Crystal, Symmetry, System, experiment, Method, Remark, Result
PbHgZn2Te4, Cm, -, -, PBEsol, doubtful: it includes the strain energy of another functional's geometry, formation energy from the elements -0.35 eV per atom
Rb2FBr, P4/mbm, +0.5% uniaxial strain along [100], -, PBE, -, unit cell dimension c 3.936 Å; calculated density 3.450 g/cm^3; average nearest-neighbor distance 2.966 Å; d_min(F–first shell) 2.753 Å; longest F bond length in the first coordination shell 2.753 Å; strain averaged over the two transverse directions -0.066 %
Lu4CoSn8, Pmm2, -, -, PBE, -, volume per atom 24.3 Å^3/atom
LiCaAlF6, P312, -, "LiCaAlF6 (colquiriite, P-31c): density = 2.95 g/cm³ (calculated from X-ray cell)", PBEsol, -, calculated density 2.992 g/cm^3; average nearest-neighbor distance 1.888 Å